Computed values

K-Pt compound K2Pt in Fm-3m, No. 225 by LDA -> heat of formation 0.12 eV/atom
barium strontium platinum chloride BaSrPtCl in P2_1/m, No. 11 by optB86b-vdW (remark: doubtful: it includes the strain energy of another functional's geometry) -> heat of formation -1.49 eV/atom
titanium tantalum niobium nitride TiTa3Nb2N6 in R32, No. 155 by PBEsol -> heat of formation -1.39 eV/atom
Ta-Nb-V compound Ta2NbV2 in Amm2, No. 38 by r2SCAN -> heat of formation 0.04 eV/atom
V-Cu-Ni compound VCuNi in P-6m2, No. 187 by PBEsol -> heat of formation 0.04 eV/atom
Cd3BAsO3 in P6_3/mmc, No. 194 by SevenNet-l3i5 (machine-learned potential) -> heat of formation -1.05 eV/atom
Ru-Ir compound RuIr3 in Pmmm, No. 47 by PBEsol -> heat of formation -0.02 eV/atom
silver bismuth sulfide AgBi3S6 in P-1, No. 2 by LDA -> heat of formation -0.25 eV/atom
tantalum sulfide Ta2S5 in C2/m, No. 12 by PBEsol -> heat of formation -0.66 eV/atom
In3Al3Sb5As in P3m1 by PBEsol -> heat of formation -0.10 eV/atom
SrAu2GeS2Se2 in C2, No. 5 by AM05 -> heat of formation -0.62 eV/atom
lanthanum calcium silicide LaCaSi4 in I-4m2, No. 119 by PBEsol -> heat of formation -0.58 eV/atom
Na2Al2PoTe3 in Fmm2, No. 42 by PET-MAD-S 1.6 (machine-learned potential) -> heat of formation -0.78 eV/atom
InGa3O6 in Cm by RPA@r2SCAN -> heat of formation -2.06 eV/atom
C15 TaV2 in Fd-3m, No. 227 by r2SCAN-L -> heat of formation -0.12 eV/atom
TiCu3 in Pm-3m by MS1 (remark: doubtful: it includes the strain energy of another functional's geometry) -> heat of formation 0.07 eV/atom
Hf-Zr-Mn compound HfZrMn4 in F-43m, No. 216 by r2SCAN (remark: doubtful) -> heat of formation -0.02 eV/atom
Sr-La-Ag-Pb compound SrLaAg2Pb2 in P-3m1, No. 164 by optPBE-vdW -> heat of formation -0.46 eV/atom
titanium zinc arsenide Ti6Zn2As in P-62m, No. 189 by rSCAN (remark: doubtful: it includes the strain energy of another functional's geometry) -> heat of formation -0.40 eV/atom
CaLa2GeO in P4/mmm, No. 123 by r2SCAN+rVV10 -> heat of formation -1.61 eV/atom
In2STe2 in Imm2, No. 44 by PBEsol -> heat of formation -0.33 eV/atom
MnFePtGa in F-43m by r2SCAN (remark: doubtful) -> heat of formation -0.34 eV/atom
potassium lithium antimonide KLi2Sb in R3m, No. 160 by PBEsol -> heat of formation -0.55 eV/atom
Pb2Zn2S3Se in R3m by PET-OMAD-S (machine-learned potential) -> heat of formation -0.49 eV/atom